Calculated properties

Calculations on a C atom (in C4H10AlO; bonded to 3 H and Al, and to Al of the surface) of reacted AlMe2(OiPr) (split into C4H10AlO (on Al and O) and CH3 (on Al)) on bare, unpassivated (0001) surface of the α polymorph of Al2O3 (surface coverage 0.73 nm⁻²) with PBEsol ΔSCF on r²SCAN+rVV10 geometries (remark: its lab check passed, but had no case like this; other products may be lower) yield a BE(C 1s) relative to E_vac of the surface prior to adsorption (single-line experimental calibration) of 289.83 eV.
Calculations on the reaction Ni(acac)2(g) + 2 SiH4(g) → NiSi2(s) + 2 CH3C(O)CHCCH2(g) + 3 H2(g) + 2 H2O(g) (acac: acetylacetonate) with r²SCAN+rVV10//rev-vdW-DF2 (remark: this method missed its lab check, putting depositions too far uphill) yield an electronic energy of reaction of 2.38 eV, a Gibbs reaction energy at 200 °C, all gases at 1 bar each of -0.74 eV, a Gibbs reaction energy at 300 °C, all gases at 1 bar each of -1.35 eV and a Gibbs reaction energy at 400 °C, all gases at 1 bar each of -1.97 eV.
With LAK on r²SCAN geometries, we obtain for an O atom (bonded to 2 In and 2 Zn; 3.73 Å from the defect) at interstitial H (charge +1; as a hydroxyl; nearest metals Zn at 2.4 Å, Zn at 2.4 Å, In at 2.5 Å, Zn at 2.8 Å and In at 2.9 Å) in amorphous indium gallium zinc oxide with an atomic ratio of In:Ga:Zn = 5:1:6 (remark: such values missed their lab check; a learned potential made the glass) a C_Q (e²qQ/h) of ¹⁷O of 2.88 MHz.
Calculations on the Ti interstitial in monoclinic HfO2 (energetically preferred configuration in each charge state) with DFT (r2SCAN) (remark: not checked against measurements) yield a (4+/3+) level relative to the valence band maximum of 1.63 eV, a pressure coefficient of ε(+4/+3) − EV of -26 meV/GPa and a ∂(E_CBM − ε(+4/+3))/∂P of 31 meV/GPa.
Calculations on the reaction Mo(NtBu)2(NMe2)2 → Mo(NtBu)(NMe2)2* + NtBu* (Mo(NtBu)2(NMe2)2 = bis(tert-butylimido)bis(dimethylamido)molybdenum) on bare W(110) (1.48 nm² cell, gas at 10 Pa) with transition-state theory on optB88-vdW//r²SCAN+rVV10 (remark: r2SCAN+rVV10 missed its lab check on sticking probabilities; other bonds change too; the saddle covers only part of the step; with estimated vibrations) yield a log10(r_net / s⁻¹) per site at 150 °C, competing reactions neglected of 4.2, a log10(r_net / s⁻¹) per site at 250 °C, competing reactions neglected of 4.1, a log10(r_net / s⁻¹) per site at 350 °C, competing reactions neglected of 4.1 and a log10(r_net / s⁻¹) per site at 450 °C, competing reactions neglected of 4.0.
Calculations on HexSH adsorbed on TiN(111), with a full layer of NH in the places of the next N (undissociated, 0.68 molecules/nm²) with r²SCAN+rVV10 (remark: not checked against measurements; an idealized termination) yield an adsorption energy, defined as E(adsorbate/surface) − E(surface) − E(free adsorbate) of -0.72 eV.
Calculations on Cr_i migration in zinc-blende Si0.5Ge0.5 (F-43m) (an ordered alloy, path: the lowest for long-range travel, charge +1) with DFT (r2SCAN) (remark: a rival form or path lies close; not checked against measurements) yield an activation volume for migration (positive when the barrier increases with pressure) of 5.5 Å^3, a strain derivative of the migration barrier for biaxial strain in the (001) plane (tensile positive) of -38 meV/%, a (∂Em/∂ε)_min over orientations, uniaxial stress along [110], tension positive of -31 meV/% and an upper limit over orientations of the slope of hopping barrier versus tensile strain, uniaxial loading along [110] of -6 meV/%.
Calculations on a metal with a share of the trapped electrons at interstitial H (charge -1; with two electrons trapped on metals) in amorphous indium gallium zinc oxide with an atomic ratio of In:Ga:Zn = 2:1:1 with LAK ΔSCF on r²SCAN geometries (remark: not checked against measurements; a learned potential made the glass; without the cell's charged background, about 0.2 eV higher per unit of positive charge; most sites may ionize in a larger cell; some sites aren't minima in HSE06; most sites include a lasting rearrangement of the glass; most sites are probably less stable than at charge +1) yield a mean In 3d core-level binding-energy shift over 36 In sites (relative to the In mean in the defect-free film) of -0.37 eV, an In 3d BE shift vs. the defect-free film's In mean (lowest of 36 In sites) of -1.00 eV, a highest In 3d core-level shift among 36 In sites, relative to the mean In 3d binding energy of the defect-free film of 0.22 eV, a site-averaged In 3d CLS in 3-fold oxygen coordination (9 sites, site BE minus mean In BE in the defect-free film) of -0.31 eV, a site-averaged In 3d CLS in 4-fold oxygen coordination (20 sites, site BE minus mean In BE in the defect-free film) of -0.36 eV and a site-averaged In 3d CLS in 5-fold oxygen coordination (7 sites, site BE minus mean In BE in the defect-free film) of -0.49 eV.
With optB88-vdW//r²SCAN+rVV10, we obtain for the reaction [CHO2]* + Hf(NMe2)4 → NMe2* + [CHO2]Hf(NMe2)3* (Hf(NMe2)4 = tetrakis(dimethylamido)hafnium) at a full inhibitor layer of HCOOH (bound by HCOOH → CHO2* + ½ H2; 6.7 per nm²) on bare (111) face of copper (surface cell area 1.48 nm²) (remark: not checked against measurements; other bonds change too) a reaction energy from the separated reactants to the adsorbed products of -1.86 eV.
With HSE06 (relaxed in HSE06), we obtain for interstitial O in non-crystalline Ga-Zn oxide of metal ratio Ga:Zn = 1:1 (at a site where it rests at charge 0 as a peroxide ion, with O bonded to Zn at 2.02 Å, Ga at 2.04 Å, Zn at 2.25 Å, and O bonded to Zn at 1.99 Å, Zn at 2.02 Å) (remark: a learned potential made the glass; not checked against measurements, and a related check on crystals missed; one site in one model) an effective U parameter (correlation energy) of -0.72 eV.
With PBEsol on rescaled r²SCAN geometries, we obtain for a freestanding [110]-oriented nanowire, 1.2 nm in diameter, of PtAl (P2_13) (longitudinal transport at 300 K, one 54-atom Al27Pt27 unit per period) (remark: not checked against measurements) a ballistic quantum conductance at ΔEF = -0.2 eV of 2.67 G₀, a ballistic quantum conductance at ΔEF = -0.1 eV of 3.00 G₀, a ballistic quantum conductance at ΔEF = +0.1 eV of 3.28 G₀ and a ballistic quantum conductance at ΔEF = +0.2 eV of 3.36 G₀.
Calculations on one impact of a neutral 25 eV Ar atom on clean Si(100) surface with the p(2×2) buckled-dimer reconstruction (incident along the normal, on a line that passes 1.31 Å from Si 0.7 Å below the top and 0.90 Å from Si 1.4 Å below the top, slab at 0 K) with r²SCAN molecular dynamics (remark: not checked against measurements; one trajectory, not a mean) yield a number of the slab's bonds left broken (between the atoms that remain, after relaxing) of 8 and a number of new bonds in the slab (between the atoms that remain, after relaxing) of 8.
With r²SCAN+rVV10 on rev-vdW-DF2 geometries, we obtain for an ordered monolayer of the thiol C12H23F3S (R-SH → RS* + H*, R = 12,12,12-trifluorododecyl, H* on a surface anion) on bare m-WO3(001) surface (surface density 1.84 molecules per nm², 1 in each cell) (remark: this kind of calculation missed its lab check; such changes were mostly too negative; protons moved, so the layer isn't quite the equation's product) a change in work function after coating, taken as the vacuum-level step with band bending neglected of -1.07 eV.
With ωB97X-D3(BJ), we obtain for gaseous RuHCl (name: chlorohydridoruthenium) (remark: a ground state's spin is unsure) a harmonic vibrational frequency of mode 1 of 3 (ascending order) of 257 1/cm, a harmonic vibrational frequency of mode 2 of 3 (ascending order) of 386 1/cm and a harmonic vibrational frequency of mode 3 of 3 (ascending order) of 1856 1/cm.
Calculations on a CHNH surface species on NiSi(010) with Ni and Si in the outermost layer (axis lengths b < a < c) with rev-vdW-DF2 yield a sum of net atomic Bader charges over the adsorbate of -1.31 e, a work-function difference between the surface with and without the adsorbate, one adsorbate per 1.16 nm² of -0.47 eV and a highest harmonic vibrational frequency of the adsorbate of 3410 1/cm.
With ωB97X-D3(BJ), we obtain for gaseous Zr(NMe2)2(OH) (name: bis(dimethylamido)(hydroxo)zirconium) a zero point energy (ZPE) of 4.784 eV.
Calculations on Zn diffusing by the vacancy mechanism in NiAl (Pm-3m) (substitutional on the Ni site, paired with V_Ni) with DFT (r2SCAN) yield a Bader charge on Zn in the most stable configuration of -1.03 e, a Zn magnetic moment in the lowest-energy configuration of 0.0 μB, a ground-state relaxation volume of 1.7 Å^3, a d_min(Zn-Al) in the lowest-energy configuration of 2.54 angstrom and a d_min(Zn-Ni) in the lowest-energy configuration of 2.82 angstrom.
Calculations on bond scission in adsorbed SiHBr2 yielding SiHBr* + Br* on the Si/Ti-terminated (131) plane of the C54 polymorph of TiSi2 (Miller indices for a < b < c) with rev-vdW-DF2 yield a transition-state Si–Br bond length for the bond being broken of 2.96 angstrom, an abs(ν_imag) at the TS, rigid slab of 76 1/cm, a q_Bader(ads) at the TS of -0.89 e and a ZPE correction to Ea,fwd of -0.02 eV.
With r²SCAN-D4/SMD//B3LYP-D4 with no outer waters and a literature proton hydration energy, we obtain for the acid dissociation [SiO(OH)3]⁻ ⇌ [SiO2(OH)2]²⁻ + H⁺ in aqueous solution (remark: the same calculation in ωB97M-V/SMD missed its lab check; the method's mean absolute error on like measurements is 4.0 log units) a pK_a at 25 °C of 23.9.
Calculations on (cyclopentadienyl)trimethoxohafnium adsorbed on w-CoO(0001) with a bridging OH density of 5.7 × 10¹⁴ cm⁻² (Co native oxide model) (surface cell area 1.40 nm²) with transition-state theory on optB88-vdW//r²SCAN+rVV10 (remark: not checked against measurements; includes a rearrangement of the surface; this method nearly closes the oxide's gap) yield a molecular desorption activation energy from the local Arrhenius slope at 250 °C of 2.10 eV, a log10(k_des/s⁻¹) for molecular desorption at 150 °C of -1.4, a log10(k_des/s⁻¹) for molecular desorption at 250 °C of 3.4, a log10(k_des/s⁻¹) for molecular desorption at 350 °C of 6.6 and a log10(k_des/s⁻¹) for molecular desorption at 450 °C of 8.9.
Calculations on a vacant B site in h-BN (P6_3/mmc) (at the measured lattice, charge -2, spin 1/2, about Cs symmetry, nucleus: B with 3 N at 1.44 to 1.46 Å, 3.8 Å from the atom with the most spin, mean of 2 alike) with hybrid DFT (HSE06) yield a nuclear quadrupole coupling constant of ¹¹B of 3.67 MHz, an electric field gradient asymmetry parameter of 0.12, a spin-up minus spin-down electron count in the atom's Voronoi cell of 0.003 electrons, an integrated s spin density inside the atomic PAW sphere of 0.001 electrons and a Np↑ − Np↓ in the atom's PAW sphere of 0.002 electrons.
With HISS, we obtain for an O vacancy with added H and F near the interface of amorphous SiO2 on amorphous InGaZnO4 (model 2) (0.4 Å into the amorphous SiO2 from interface 1) (remark: one site in one model; shallow levels aren't counted; includes a wider rearrangement of the stack; its depth differs with its charge) a charge state stable throughout the band gap of amorphous InGaZnO4 of 2 e.
With DFT (r2SCAN), we obtain for a N-on-Ga antisite defect in GaN (spin-polarized, total moment 0 μB at charge state +2 and 1 μB at charge state +1, not the lowest-energy structure but a metastable one at charge state +1) a configuration coordinate displacement ΔQ for the +2/+1 transition of 3.73 amu^½ Å and a maximum displacement of any atom between the q = +2 and q = +1 geometries of 0.33 angstrom.
Calculations on an O atom (neighbours Zn at 1.93 Å (which has 4 O), In at 2.13 Å (5 O), In at 2.13 Å (5 O), Zn at 2.40 Å (6 O); 2.49 Å from the defect) at an O vacancy holding two H (charge +1; as two H on metals; the missing O was bonded to 1 Ga and 3 Zn; nearest metals Zn at 1.8 Å, Zn at 1.9 Å, Zn at 2.6 Å, Ga at 3.1 Å and In at 3.4 Å) in glassy InGaZnO4 with LAK on r²SCAN geometries (remark: a learned potential made the glass; the structure isn't a minimum in HSE06; this form is never the stable one in HSE06) yield a local s spin magnetization inside the PAW sphere of 0.003 electrons and a np↑ − np↓ within the atomic PAW sphere of 0.099 electrons.